Simulation summary

Zr3NbC2N2 (space group R-3m) / DFT-r2SCAN / shear modulus: 180 GPa / Young's modulus: 440 GPa
K2NaGaP2 (space group Ibam) / r2SCAN+rVV10 / ΔE_f: -0.60 eV atom⁻¹
FeCo14Ge (space group P4/mmm) / DFT-r2SCAN / maximum atomic magnetic moment μ_max: 2.96 Bohr magnetons / μ_0M_s: 1.83 T / magnitude of the spin polarisation P at the Fermi energy: 60 % / ferromagnetic stabilization energy relative to the lowest competing magnetic order: 85 meV per magnetic atom
La4Pt3Te (space group Cmcm) / DFT-r2SCAN / K_0: 73 GPa
Co8Pt (space group Cmcm) / r2SCAN+rVV10 / maximum atomic magnetic moment μ_max: 1.97 Bohr magnetons / μ_0M_s: 1.72 T / magnitude of the spin polarisation P at the Fermi energy: 66 % / ferromagnetic stabilization energy relative to the lowest competing magnetic order: 89 meV per magnetic atom
Ca2ZrO4 (space group Pbam) / DFT-r2SCAN / D_calc: 4.22 g cm⁻³ / decomposition energy (negative if stable): -7 meV atom⁻¹ / cohesive energy per atom: 6.53 eV atom⁻¹
Bi2TeO6 (space group Cmce) / HSE06+D3 / calculated energy gap: 3.05 eV
CsNbN2 (space group Pbca) / DFT-HSE06 / calculated direct band gap: 2.71 eV / calculated E_g^SOC: 2.68 eV
MgSeO4 (space group Cmcm) / r2SCAN+U+rVV10 / ΔE_f: -1.65 eV atom⁻¹ [measured: MgSeO4 (phase not stated): formation enthalpy -968.51 kJ/mol (298 K)]
Li2FeCrO4 (space group C2/m) / r2SCAN+U / D_calc: 4.32 g cm⁻³ / decomposition energy (negative if stable): 13 meV atom⁻¹
chalcopyrite AgAlS2 (space group I-42d) / r2SCAN+rVV10 / ΔE_f: -0.90 eV atom⁻¹
(10-10) ThFeCo4 surface (space group P-6m2) / the study of a molecule's splitting in DFT (r2SCAN, on a path from the gas that only a learned potential relaxed) (remark: on the ThCo side of (10−10)) / r2SCAN activation energy for H2 dissociation from the gas phase: 0 eV
Zn16Hf15MoO48 (space group P1) / DFT-r2SCAN / ΔE_f: -2.80 eV atom⁻¹
Ag2GeTeO6 (space group R3), neutral vacant O site (VO), O-rich / DFT-r2SCAN / E_f: 2.19 eV
CuSn2Sb3 (space group R3m), element: Sn / r2SCAN+rVV10 / ¹¹⁹Sn Δδ_IS (max − min over sites): 0.07 mm/s / peak separation of the ¹¹⁹Sn quadrupole doublet: 0.19 mm/s
Na2Pb(BO3)2 (space group R-3) / DFT-r2SCAN / shear modulus: 42 GPa / Young's modulus: 107 GPa